First-principles data

Task: estimate the HISS result for Mg3ZrAu2(110) in No. 26 (4.0 Å thin film) (remark: doubtful).
Answer: D(E) averaged from about 0.2 eV below to about 0.2 eV above E_F 0.693 states/eV per atom

Task: estimate the DFT-r2SCAN result for TiGaAl(001) in No. 141 (18.0 Å thin film).
Answer: D(E) averaged from about 0.2 eV below to about 0.2 eV above E_F 0.420 states/eV per atom

Q: What does DFT-r2SCAN give for HfCo2Ga5(100) in No. 139 (3.9 Å thin film)?
A: The D(E) averaged from about 0.2 eV below to about 0.2 eV above E_F is 0.582 states/eV per atom, the spin polarization near E_F is -15.90 % and the maximum site-projected spin moment is 1.713 Bohr magnetons.

Q: What does MS0 give for ZrFeSb in P63mc?
A: The D(E) averaged from about 0.2 eV below to about 0.2 eV above E_F is 0.401 states/eV per atom, the spin polarization near E_F is -5.26 % and the maximum site-projected spin moment is 1.731 Bohr magnetons.

Q: What does DFT-HSE06 give for a (100) film of Ni5Ge (t ≈ 11 Å, outermost Ni atoms replaced with Co)?
A: The D(E) averaged from about 0.2 eV below to about 0.2 eV above E_F is 0.192 states/eV per atom, the spin polarization near E_F is 25.93 % and the maximum site-projected spin moment is 2.164 Bohr magnetons.

Task: estimate the r2SCAN+SOC result for ordered Hf0.5Zr0.5AsS in No. 44.
Answer: D(E) averaged from about 0.2 eV below to about 0.2 eV above E_F 0.167 states/eV per atom

Q: What does DFT-HSE06 give for InSn in No. 187?
A: The D(E) averaged from about 0.2 eV below to about 0.2 eV above E_F is 0.471 states/eV per atom and the mean magnitude of the group velocity on the Fermi surface is 12.44 10⁵ m/s.

Q: What does v2-sregTM give for marcasite-type platinum dibismuthide(110) (8.6 Å thin film) (remark: doubtful)?
A: The D(E) averaged from about 0.2 eV below to about 0.2 eV above E_F is 0.497 states/eV per atom.